reconstructed clean m-HfO2(001) surface, subsequently with O exchanged for 2 F (2.8 per nm²), recoil ejection of HfF2 from the surface, HfF2 with its shared ligands kicked outward normal to the surface, its Hf bonded to 4 surface O atoms and its F atoms making 2 bonds to surface Hf, Hf 1.21 Å under the uppermost atom, 1.06 nm², 0 K
functional: r²SCAN molecular dynamics
remark: not checked against measurements
estimated outward kinetic energy Ek retained by HfF2O after ejection by a recoil of 21.6 eV: 2.07 eV
estimated outward kinetic energy Ek retained by HfF2O after ejection by a recoil of 22.73 eV: 5.22 eV
estimated outward kinetic energy Ek retained by HfF2O after ejection by a recoil of 25.16 eV: 8.87 eV